Computed values

O-vacancy defect with NH added, near the a-SiO₂/a-InGaZnO₄ heterointerface, depth in a-InGaZnO₄ = 6.4 Å, relative to interface 1 / TASK (remark: one site in one model; a metastable level in HSE06; the glass itself may hold the carrier; the passivant doesn't stay bonded at the defect; includes a wider rearrangement of the stack; an unsure charge correction; the same calculation in HSE06 missed its lab check) / +3/+2 CTL referenced to the VBM of amorphous InGaZnO₄ 1.63 eV
near-interface N_O plus H in an a-Al₂O₃/a-InGaZnO₄ stack, depth in a-InGaZnO₄ = 2.7 Å, relative to interface 2 / TASK (remark: one site in one model; the glass itself may hold the carrier; includes a wider rearrangement of the stack; an unsure charge correction; its depth differs with its charge; the same calculation in HSE06 missed its lab check) / +4/+3 CTL referenced to the VBM of amorphous InGaZnO₄ 0.61 eV
V_O defect in the interface region of a-HfO₂ on a-InGaZnO₄, 4.0 Å deep in the a-InGaZnO₄ layer measured from interface 1, bonded to 3 Ga / HSE (remark: one site in one model; a metastable level; the glass itself may hold the carrier; not converged with the cell's size; this method missed its lab check) / +1/0 CTL referenced to the VBM of amorphous InGaZnO₄ 2.05 eV / CTL (+1/0) depth below the a-InGaZnO₄ CBM 0.58 eV / +1/0 CTL referenced to the VBM of amorphous HfO₂ 1.80 eV / CTL (+1/0) depth below the a-HfO₂ CBM 3.75 eV